Computed values

Crystal & Space group & System & Functional & Result \\
\hline
C15 MgZn2 & Fd-3m & spin-orbit: if heavy & DFT-r2SCAN & lowest principal value of ρ$_{e}$-ph at 300 K from r2SCAN with any correction for spin-orbit interaction 6.45 μΩ·cm; resistivity anisotropy ρ$_{max}$/ρ$_{min}$ (r2SCAN, with any spin-orbit correction) 1.00; r2SCAN Ziman electron-phonon resistivity at 77 K, SOC-corrected where applicable 1.03 μΩ·cm; relative increase in electron-phonon resistivity with temperature at 300 K in r²SCAN (spin-orbit correction included, if any) 0.361 % per K; τ$_{Drude}$ (300 K, r2SCAN, SOC-corrected where applicable) 18.9 fs; ω$_{p}$ (r2SCAN + SOC correction, if any) 6.34 eV \\
orthorhombic MgAg$_{3}$ & Pmmn & spin-orbit: if heavy & DFT-r2SCAN & lowest principal value of ρ$_{e}$-ph at 300 K from r2SCAN with any correction for spin-orbit interaction 2.87 μΩ·cm; resistivity anisotropy ρ$_{max}$/ρ$_{min}$ (r2SCAN, with any spin-orbit correction) 1.32; r2SCAN Ziman electron-phonon resistivity at 77 K, SOC-corrected where applicable 0.64 μΩ·cm; relative increase in electron-phonon resistivity with temperature at 300 K in r²SCAN (spin-orbit correction included, if any) 0.352 % per K; electron momentum relaxation time at 300 K (Drude model) 22.1 fs; Drude plasma frequency calculated with r2SCAN 8.05 eV \\